Computed values

the (118) Pt7InSb2 surface [I4/mmm] was studied in r²SCAN+rVV10, where its surface formation energy equals 1.44 J/m^2. the (110) BaSr2Ti2O7 surface [I4/mmm] was studied in DFT (r2SCAN), where its surface formation energy equals 1.06 J/m^2. The (01-15) surface of Sc2Fe3Al [R-3m] was studied in DFT (r2SCAN), where its surface formation energy equals 1.84 J/m^2. Within DFT (r2SCAN), the (11-1) Zn3Al2Te6 surface [C2] is found to have a surface formation energy of 0.40 J/m^2. The (100) surface of MoCr2 [Fd-3m] (no spin) was studied in r²SCAN+rVV10, where its surface formation energy equals 3.68 J/m^2. Within DFT (r2SCAN), the (40-1) surface of RbCu3Se2 [C2/m] is found to have a surface formation energy of 0.34 J/m^2. Within r²SCAN+rVV10, the (10-13) Bi4GeSe7 surface [P-3m1] is found to have a surface formation energy of 0.45 J/m^2. The (001) surface of Cs2Te3 [Cmc21] was studied in DFT (r2SCAN), where its surface formation energy equals 0.14 J/m^2. Within DFT (r2SCAN), the (11-3) double perovskite Sr2InNbO6 surface [P21/c] (remark: perhaps lowered by a distortion) is found to have a surface formation energy of 1.26 J/m^2. Within DFT (r2SCAN), the (10-14) Fe7Pt6 surface [R-3m] is found to have a surface formation energy of 2.01 J/m^2. the (101) olivine-type LiScGeO4 surface was studied in r²SCAN+U, where its surface formation energy equals 1.09 J/m^2. Within DFT (r2SCAN), the (21-30) ThNiAl surface [P-62m] (no spin) is found to have a surface formation energy of 1.56 J/m^2. Within DFT (r2SCAN), the (011) MnOs surface [Pmma] is found to have a surface formation energy of 2.37 J/m^2. Within r²SCAN+rVV10, the (132) In5As3Se3 surface [Pmm2] is found to have a surface formation energy of 0.63 J/m^2. Within DFT (r2SCAN), the (120) Nb7Mo2 surface [Immm] is found to have a surface formation energy of 2.60 J/m^2. the (230) Mg2GaAsN4 surface [Pmn21] was studied in DFT (r2SCAN), where its surface formation energy equals 1.52 J/m^2. Within DFT (r2SCAN), the (013) Ni2Pd surface [Immm] is found to have a surface formation energy of 1.73 J/m^2. the (11-20) BaPd3Au2 surface [P6/mmm] was studied in DFT (r2SCAN), where its surface formation energy equals 1.13 J/m^2. the (0001) CaMg2P2 surface [P-3m1] was studied in DFT (r2SCAN), where its surface formation energy equals 0.77 J/m^2. Within r²SCAN+rVV10, the (01-13) CaAg6Ge2 surface [P-3m1] is found to have a surface formation energy of 1.06 J/m^2. the (010) LiGe2N3 surface [Cmc21] was studied in r²SCAN+rVV10, where its surface formation energy equals 1.83 J/m^2. Within DFT (r2SCAN), the (100) PtAg7 surface [Fm-3m] is found to have a surface formation energy of 1.13 J/m^2. the (130) Ca5Al2Bi6 surface [Pbam] was studied in DFT (r2SCAN), where its surface formation energy equals 0.52 J/m^2. Within DFT (r2SCAN), the (111) A15 Mo3Ga surface [Pm-3n] is found to have a surface formation energy of 3.11 J/m^2.